an isolated pair of neutral Lu and Hg atoms, lowest electronic state found, relative to the separate atoms | scalar-relativistic LDA (remark: not checked against measurements) | interaction energy (1 Å apart) 303.9 eV | interaction energy (1.1 Å apart) 190.6 eV | interaction energy (1.2 Å apart) 122.0 eV | interaction energy (1.3 Å apart) 79.35 eV | interaction energy (1.4 Å apart) 52.20 eV | interaction energy (1.5 Å apart) 34.64 eV